DFT results

- tetragonal ordered Mg0.5Zn0.5Se in P-4m2, #115, iridium at the magnesium position, an ordered alloy: r2SCAN+rVV10 with HSE06 band edges (remark: such peaks were too low in GaN) peak emission energy E_em for electron capture at charge +1 (if radiative) 1.47 eV
- tetragonal ordered In0.5Al0.5P in P-4m2, #115, iridium at the indium position: r2SCAN with HSE06 band edges (remark: such peaks were too low in GaN) peak photon energy emitted if hole capture by the -1 charge state is radiative 1.24 eV
- CuAu-I Ga0.5Al0.5As, vanadium at the gallium position, an ordered alloy: r2SCAN with HSE06 band edges (remark: such peaks were too low in GaN; this method missed its lab check on levels) peak photon energy emitted if hole capture by the -1 charge state is radiative 1.44 eV
- anosovite-type tritantalum pentanitride, gold interstitial defect: r2SCAN with HSE06 band edges (remark: a lower state may be missing; such peaks were too low in GaN) peak emission energy E_em for electron capture at charge +3 (if radiative) 0.72 eV
- ζ-diniobium pentoxide, iridium at the niobium position: r2SCAN with HSE06 band edges (remark: such peaks were too low in GaN) peak emission energy E_em for electron capture at charge +1 (if radiative) 1.53 eV
- cubic ordered AlSb0.75As0.25 in P-43m, #215, barium at the aluminum position, an ordered alloy: r2SCAN+rVV10 with HSE06 band edges (remark: such peaks were too low in GaN; this method missed its lab check on levels) peak emission energy E_em for electron capture at charge 0 (if radiative) 0.59 eV
- MgZn3Se4 in P-43m, Na on Mg's site, an ordered alloy: r2SCAN with HSE06 band edges + a polaron self-interaction correction (remark: not converged with the cell's size; such peaks were too low in GaN; this method missed its lab check on levels) peak emission energy E_em for electron capture at charge 0 (if radiative) 1.69 eV
- cubic scandium sesquioxide in Ia-3, #206, bismuth at the scandium position, on the 8a site with 6 O neighbours at a mean 2.12 Å: r2SCAN with HSE06 band edges (remark: such peaks were too low in GaN) peak emission energy E_em for electron capture at charge +2 (if radiative) 2.48 eV